Task: estimate the DFT-HSE06 result for a substitutional vanadium impurity at the germanium site in orthorhombic ordered Si0.5Ge0.5O2 (Pnc2, No. 30) (1 out of 4).
Answer: calculated E_LUMO − E_HOMO 2.874 eV, net spin magnetization integrated over the cell 1 μB and maximum local spin moment 0.983 μB

Task: estimate the PW91 result for the neutral lithium interstitial (Li_i) in trigonal Zn5CdO6 (P3m1, No. 156) (simulation box of 36 atoms).
Answer: calculated E_LUMO − E_HOMO 0.000 eV

Q: What does DFT (LDA) give for the neutral lithium interstitial (Li_i) in tetragonal Cu4NH (P-42m, No. 111) (+1.2% biaxial strain in the (001) plane, 24-atom supercell)?
A: The calculated E_LUMO − E_HOMO is 0.000 eV.

Task: estimate the LAK result for a substitutional thallium impurity at the mercury site (Tl_Hg) in rhombohedral HgMgSeTe (R3m, No. 160) (dopant: Tl, 14.3%).
Answer: calculated E_LUMO − E_HOMO 0.000 eV

Q: What does revPBE give for zinc-blende CdO?
A: The calculated E_LUMO − E_HOMO is 0.000 eV.

Q: What does DFT-PBEsol give for a substitutional silicon impurity at the arsenic site (Si_As) (site 1 of 2) in trigonal Ga3As2Sb (P3m1, No. 156) (1 out of 8)?
A: The calculated E_LUMO − E_HOMO is 0.000 eV.

Task: estimate the LAK result for Bi substituting for Se (site 5 of 5) in Hg3Zn3Se5Te (P3m1) (6.67% Bi).
Answer: calculated E_LUMO − E_HOMO 0.000 eV

Q: What does PBE0@PBE give for a neutral Hf interstitial in CaHfO2F2 (R3m) (24-atom cell) (remark: doubtful)?
A: The calculated E_LUMO − E_HOMO is 2.312 eV.

Task: estimate the DFT-PBEsol result for neutral germanium on the silicon site (Ge_Si) (site 1 of 2) in monoclinic SnGeSiN4 (Pm, No. 6) (simulation box of 28 atoms).
Answer: calculated E_LUMO − E_HOMO 1.529 eV

Q: What does DFT-PBE give for a neutral missing selenium atom (v_Se) in a sheet of GeSSe (simulation box of 36 atoms)?
A: The calculated E_LUMO − E_HOMO is 0.000 eV.

Task: estimate the DFT-PBE result for a substitutional cadmium impurity at the aluminum site (Cd_Al) (next to 3 As and 1 Bi) in monoclinic Ga2Al2As3Bi (Pm, No. 6) (dopant: Cd, 12.5%).
Answer: calculated E_LUMO − E_HOMO 0.000 eV

Task: estimate the DFT (LDA) result for HfSe2 (P-3m1) (under -1.5% of biaxial strain in the (0001) plane).
Answer: calculated E_LUMO − E_HOMO 0.000 eV

Q: What does BLYP give for RuGe (Pm-3m)?
A: The calculated E_LUMO − E_HOMO is 0.000 eV.

Q: What does PBE0@PBE give for a neutral missing silicon atom (v_Si) (site 2 of 2) in monoclinic ordered Ge0.25Si0.75O2 (C2, No. 5) (simulation box of 24 atoms)?
A: The calculated E_LUMO − E_HOMO is 2.783 eV, the net spin magnetization integrated over the cell is 4 μB and the maximum local spin moment is 0.560 μB.

Q: What does revPBE give for a substitutional lead impurity at the phosphorus site (Pb_P) (site 3 of 3) in monoclinic ordered Ta0.25Nb0.75P (C2, No. 5) (1 out of 16) (remark: doubtful)?
A: The calculated E_LUMO − E_HOMO is 0.000 eV.

Q: What does PW91 give for a neutral Si vacancy (site 3 of 4) in Si4Ge3Sn (Pmm2) (32-atom cell)?
A: The calculated E_LUMO − E_HOMO is 0.000 eV.

Task: estimate the DFT-PBEsol result for the neutral lithium interstitial (Li_i) in rhombohedral CdPbSeTe (R3m, No. 160) (simulation box of 28 atoms).
Answer: calculated E_LUMO − E_HOMO 0.000 eV

Q: What does DFT-HSE06 give for the neutral hydrogen interstitial (H_i) in tetragonal VNa3O4 (I-42m, No. 121) (+2.4% biaxial strain in the (001) plane, 32-atom supercell)?
A: The calculated E_LUMO − E_HOMO is 2.654 eV, the net spin magnetization integrated over the cell is 1 μB and the maximum local spin moment is 0.641 μB.

Q: What does DFT-PBEsol give for a substitutional bismuth impurity at the tin site (Bi_Sn) in orthorhombic ordered Sn0.125Si0.875 (Amm2, No. 38) (1 out of 4)?
A: The calculated E_LUMO − E_HOMO is 0.000 eV.

Task: estimate the DFT-PBE result for triclinic InZn2AgSe4 (P1, No. 1).
Answer: calculated E_LUMO − E_HOMO 0.039 eV

Task: estimate the HSE03 result for a neutral Mo interstitial in Mo2S3Te (P3m1) (24-atom cell) (remark: doubtful: the cells may differ in a second way, such as a distortion that only some of them made, so their differences needn't come from the stated change).
Answer: calculated E_LUMO − E_HOMO 0.000 eV, net spin magnetization integrated over the cell 0.500 μB and maximum local spin moment 0.140 μB

Q: What does DFT-HSE06 give for a neutral missing lead atom (v_Pb) in orthorhombic PbCa2O4 (Pbam, No. 55) (simulation box of 28 atoms)?
A: The calculated E_LUMO − E_HOMO is 0.980 eV, the net spin magnetization integrated over the cell is 4 μB and the maximum local spin moment is 0.723 μB.

Task: estimate the DFT-PBEsol result for a substitutional phosphorus impurity at the carbon site (P_C) (site 6 of 6) in trigonal SnSi5C6 (P3m1, No. 156) (1 out of 24).
Answer: calculated E_LUMO − E_HOMO 0.000 eV

Task: estimate the DFT-PBEsol result for the neutral oxygen interstitial (O_i) in trigonal SnSi5Ge6 (P3m1, No. 156) (simulation box of 36 atoms).
Answer: calculated E_LUMO − E_HOMO 0.000 eV